Task: estimate the HSE result for N on O's site next to interstitial Cu in alpha-Al2O3 (R-3c) (charge +1, spin 1/2, about C1 symmetry, nucleus: Cu with 1 N at 1.90 Å, 5 O at 1.96 to 2.05 Å and 2 Al at 2.22 to 2.25 Å, part of the defect and with the most spin) (remark: transition-metal guests' couplings missed their lab check; the orbital term is left out, and may be large).
Answer: anisotropic part (A∥ − A_iso)/2 of the ⁶³Cu hyperfine interaction 261 MHz

Task: estimate the PBEsol on HSE06 geometries result for Hf-site Cu in zircon-type HfSiO₄ (charge 0, spin 3/2, about Cs symmetry, nucleus: Cu with 6 O at 1.98 to 2.18 Å, part of the defect and with the most spin) (remark: transition-metal guests' couplings missed their lab check; a lower, rearranged state exists; the ground state is unsure; the orbital term is left out, and may be large).
Answer: anisotropic part (A∥ − A_iso)/2 of the ⁶³Cu hyperfine interaction 7.73 MHz

Task: estimate the HSE result for the N-Cu pair (N_O–Cu_Zn) in wurtzite ZnO (charge +3, spin 1/2, about Cs symmetry, nucleus: Cu with 2 O at 1.81 Å and 1 N at 1.88 Å, part of the defect, 1.88 Å from the atom with the most spin) (remark: transition-metal guests' couplings missed their lab check; may be spin-contaminated; the orbital term is left out, and may be large).
Answer: anisotropic part (A∥ − A_iso)/2 of the ⁶³Cu hyperfine interaction 170 MHz